formula; case; theory; remark; result
β-Si3N4(0001) with Cl and NH coverages of 6.0 and 6.0 nm⁻²; bis(cyclopentadienyl)ruthenium adsorbed, 10 Pa gas pressure, 1.50 nm² cell; transition-state theory on optB88-vdW//r2SCAN+rVV10; not checked against measurements; log10 of the equilibrium fractional coverage by the intact molecule, ignoring reactions (250 °C) -7.7
bare (0001) face of ruthenium; "bis(ethylcyclopentadienyl)ruthenium adsorbed on a full inhibitor layer of acetone (bound by acetone → C3H5O* + ½ H2; 4.4 per nm²), 10 Pa gas pressure, 1.57 nm² cell"; transition-state theory on rev-vdW-DF2//r2SCAN+rVV10; "not checked against measurements; with estimated vibrations"; log10 of the equilibrium fractional coverage by the intact molecule, ignoring reactions (250 °C) -8.5
bare (0001) face of cobalt; (1-ethyl-1,4-cyclohexadiene)(ethylbenzene)ruthenium adsorbed, 10 Pa gas pressure, 1.47 nm² cell; transition-state theory on rev-vdW-DF2//r2SCAN+rVV10; "this method missed its lab check on desorption; the adsorbed molecule has a nearly broken bond"; log10 of the equilibrium fractional coverage by the intact molecule, ignoring reactions (250 °C) 0.0
bare Cu(111); "RuO4 adsorbed on a full inhibitor layer of butyl(dimethylamino)dimethylsilane (bound by SiMe2(nBu)(NMe2) → SiC8H20N* + ½ H2; 1.3 per nm²), 1.48 nm² cell, gas at 10 Pa"; transition-state theory on r2SCAN+rVV10; "not checked against measurements; with estimated vibrations"; log10 of the equilibrium fractional coverage by the intact molecule, ignoring reactions (250 °C) 0.0
bare Pt(111); "H2O adsorbed on a full inhibitor layer of trimethoxy(propyl)silane (bound by Si(nPr)(OMe)3 → SiC6H15O3* + ½ H2; 1.8 per nm²), 1.67 nm² cell, gas at 10 Pa"; transition-state theory on rev-vdW-DF2//r2SCAN+rVV10; r2SCAN+rVV10 missed its lab check on layers' densities and losses; log10 of the equilibrium fractional coverage by the intact molecule, ignoring reactions (250 °C) -7.5
amorphous Al2O3 with 7.2 OH per nm²; bis(acetylacetonato)dicarbonylruthenium adsorbed, 2.22 nm² cell, gas at 10 Pa; transition-state theory on ωB97M-V//r2SCAN+rVV10; "not checked against measurements; one patch of a glass that a learned potential made; the slab has a lower form"; log10 of the equilibrium fractional coverage by the intact molecule, ignoring reactions (250 °C) -3.0
bare TiN(100); "MoCl5 adsorbed on a full inhibitor layer of ethanethiol (bound by EtSH → C2H5S* + ½ H2; 5.0 per nm²), less one molecule per cell,, 1.78 nm² cell, gas at 10 Pa"; transition-state theory on r2SCAN+rVV10; "not checked against measurements; with estimated vibrations"; log10 of the equilibrium fractional coverage by the intact molecule, ignoring reactions (400 °C) 0.0
bare W(110); "MoF6 adsorbed on a full inhibitor layer of butylphosphonic acid (bound by BuPO3H2 → PC4H10O3* + ½ H2; 5.4 per nm²), less one molecule per cell,, 1.48 nm² cell, gas at 10 Pa"; transition-state theory on r2SCAN+rVV10; "not checked against measurements; the reference layer relaxed to a lower form; with estimated vibrations"; log10 of the equilibrium fractional coverage by the intact molecule, ignoring reactions (400 °C) 0.0
amorphous TiO2 with 4.1 OH per nm², carrying the product of O-H* + Ru(acac)3 → O-Ru(acac)2* + Hacac; H2 adsorbed, 10 Pa gas pressure, 1.46 nm² cell; transition-state theory on rev-vdW-DF2//r2SCAN+rVV10; "not checked against measurements; one patch of a glass that a learned potential made; the precursor's own reaction is doubtful"; log10 of the equilibrium fractional coverage by the intact molecule, ignoring reactions (250 °C) -8.8
hydroxylated ZrO2(-111) in the monoclinic phase, with 4.5 bridging OH/nm²; "tetrakis(dimethylamido)zirconium adsorbed on a full inhibitor layer of acetylacetone (enol) (bound by Hacac + OH* → C5H7O2* + H2O; 3.0 per nm²), 10 Pa gas pressure, 1.33 nm² cell"; transition-state theory on ωB97M-V//r2SCAN+rVV10; "not checked against measurements; with estimated vibrations"; log10 of the equilibrium fractional coverage by the intact molecule, ignoring reactions (250 °C) -8.6
non-crystalline SiO2 with 4.1 surface OH groups per square nanometer; (1,3-cyclohexadiene)(methylcyclopentadienyl)iridium adsorbed, 10 Pa gas pressure, 1.45 nm² cell; transition-state theory on ωB97M-V//r2SCAN+rVV10; "not checked against measurements; one patch of a glass that a learned potential made; the slab has a lower form"; log10 of the equilibrium fractional coverage by the intact molecule, ignoring reactions (250 °C) -3.8
amorphous WO3 with 4.1 OH per nm² (a model of tungsten's native oxide), carrying the product of O-H* + MoCl5 → O-MoCl4* + HCl; H2 adsorbed, 1.46 nm² cell, gas at 10 Pa; transition-state theory on optB88-vdW//r2SCAN+rVV10; "not checked against measurements; one patch of a glass that a learned potential made; the precursor's own reaction is doubtful"; log10 of the equilibrium fractional coverage by the intact molecule, ignoring reactions (250 °C) -6.6
chlorinated monoclinic HfO2(-111), with 2.3 terminal Cl and 6.9 bridging Cl per nm²; methoxo(methyl)bis(methylcyclopentadienyl)hafnium adsorbed, 1.31 nm² cell, gas at 10 Pa; transition-state theory on rev-vdW-DF2//r2SCAN+rVV10; "not checked against measurements; includes the strain of a crowded layer"; log10 of the equilibrium fractional coverage by the intact molecule, ignoring reactions (250 °C) -9.2
bare tetragonal W2N(001), of the β-Mo2N type; HfCl4 adsorbed, 1.46 nm² cell, gas at 10 Pa; transition-state theory on optB88-vdW//r2SCAN+rVV10; "not checked against measurements; its electronic state is in doubt; the slab has a lower form"; log10 of the equilibrium fractional coverage by the intact molecule, ignoring reactions (250 °C) 0.0
Si(100)-2×1 fully covered by H–Si–Si–OH dimers with the same orientation along the row; methoxo(methyl)bis(methylcyclopentadienyl)hafnium adsorbed, 10 Pa gas pressure, 1.18 nm² cell; transition-state theory on r2SCAN+rVV10; not checked against measurements; log10 of the equilibrium fractional coverage by the intact molecule, ignoring reactions (250 °C) -6.9
hydroxylated wurtzite ZnO(0001), with 5.6 bridging OH per nm²; "tetrakis(dimethylamido)hafnium adsorbed on a full inhibitor layer of butanethiol (bound by BuSH + OH* → C4H9S* + H2O; 5.5 per nm²), 1.44 nm² cell, gas at 10 Pa"; transition-state theory on HSE06-D3(BJ)//r2SCAN+rVV10; "not checked against measurements; the polar slab has an unscreened field; with estimated vibrations"; log10 of the equilibrium fractional coverage by the intact molecule, ignoring reactions (250 °C) -10.7
wurtzite CoO(0001) with 5.7 bridging OH per nm² (a model of cobalt's native oxide); "MoO2Cl2 adsorbed on a full inhibitor layer of aniline (bound by aniline + OH* → C6H6N* + H2O; 3.6 per nm²), less one molecule per cell,, 1.40 nm² cell, gas at 10 Pa"; transition-state theory on optB88-vdW//r2SCAN+rVV10; "not checked against measurements; this method nearly closes the oxide's gap; with estimated vibrations"; log10 of the equilibrium fractional coverage by the intact molecule, ignoring reactions (400 °C) 0.0
AlN(0001), with NH2 on three in four of the top Al atoms and NH3 on the rest, carrying the product of Ru(chd)(CO)3 → Ru(chd)(CO)2* + CO; H2 adsorbed, 10 Pa gas pressure, 1.00 nm² cell; transition-state theory on r2SCAN+rVV10; "not checked against measurements; the polar slab has an unscreened field"; log10 of the equilibrium fractional coverage by the intact molecule, ignoring reactions (250 °C) -7.6
bare NiAl(110); "tetrakis(dimethylamido)hafnium adsorbed on a full inhibitor layer of butanethiol (bound by BuSH → C4H9S* + ½ H2; 6.5 per nm²), less one molecule per cell,, 0.92 nm² cell, gas at 10 Pa"; transition-state theory on optB88-vdW//r2SCAN+rVV10; "not checked against measurements; the reference layer relaxed to a lower form; with estimated vibrations"; log10 of the equilibrium fractional coverage by the intact molecule, ignoring reactions (250 °C) -5.3
hydrogen-terminated 4H-SiC(0001) surface with one H bonded to each topmost Si; RuO4 adsorbed, 10 Pa gas pressure, 0.98 nm² cell; transition-state theory on r2SCAN+rVV10; "not checked against measurements; on the hexagonally stacked one of this polytype's two terraces"; log10 of the equilibrium fractional coverage by the intact molecule, ignoring reactions (250 °C) -8.9
a-Si2N2O with NH2, OH and NH surface densities of 1.7, 3.4 and 3.4 nm⁻²; "bis(ethylcyclopentadienyl)ruthenium adsorbed on a full inhibitor layer of (dimethylamino)trimethylsilane (bound by SiMe3(NMe2) + H* → SiC3H9* + C2H7N; 2.5 per nm²), less one molecule per cell,, 10 Pa gas pressure, 1.18 nm² cell"; transition-state theory on ωB97M-V//r2SCAN+rVV10; "not checked against measurements; one patch of a glass that a learned potential made; the slab has a lower form; with estimated vibrations"; log10 of the equilibrium fractional coverage by the intact molecule, ignoring reactions (250 °C) -6.4
disordered RuO2 layer on Ru(0001), with 3.8 OH per nm² (a model of ruthenium's native oxide); "tricarbonyl(trimethylenemethane)ruthenium adsorbed on a full inhibitor layer of acetylacetone (enol) (bound by Hacac + OH* → C5H7O2* + H2O; 2.5 per nm²), 1.57 nm² cell, gas at 10 Pa"; transition-state theory on rev-vdW-DF2//r2SCAN+rVV10; "not checked against measurements; its electronic state is in doubt; one patch of a glass that a learned potential made; with estimated vibrations"; log10 of the equilibrium fractional coverage by the intact molecule, ignoring reactions (250 °C) -6.5
Mo native oxide, modeled as a-MoO3 with 4.1 OH/nm²; "tetrakis(dimethylamido)hafnium adsorbed on a full inhibitor layer of butylphosphonic acid (bound by BuPO3H2 + OH* → PC4H10O3* + H2O; 3.4 per nm²), less one molecule per cell,, 10 Pa gas pressure, 1.46 nm² cell"; transition-state theory on rev-vdW-DF2//r2SCAN+rVV10; "not checked against measurements; its electronic state is in doubt; may be too low, as electrons probably enter the slab's coarsely sampled conduction band; one patch of a glass that a learned potential made; the reference layer relaxed to a lower form; with estimated vibrations"; log10 of the equilibrium fractional coverage by the intact molecule, ignoring reactions (250 °C) -2.3
amorphous Ta2O5 at an OH density of 4.7 per nm² on which Ru(dmpd)2 has reacted with a surface O-H* to give O-Ru(dmpd)* and Hdmpd; H2 adsorbed, 10 Pa gas pressure, 1.27 nm² cell; transition-state theory on rev-vdW-DF2//r2SCAN+rVV10; "not checked against measurements; one patch of a glass that a learned potential made; the precursor's own reaction is doubtful; the reference surface relaxed to a lower form; the slab has a lower form"; log10 of the equilibrium fractional coverage by the intact molecule, ignoring reactions (250 °C) -8.0
bare Rh(111); bis(ethylcyclopentadienyl)ruthenium adsorbed, 0.99 nm² cell, gas at 10 Pa; transition-state theory on rev-vdW-DF2//r2SCAN+rVV10; "this method missed its lab check on desorption; crowded by its periodic images; its electronic state is in doubt; r2SCAN+rVV10's magnetism here may be an artefact; the adsorbed molecule has a nearly broken bond"; log10 of the equilibrium fractional coverage by the intact molecule, ignoring reactions (250 °C) 0.0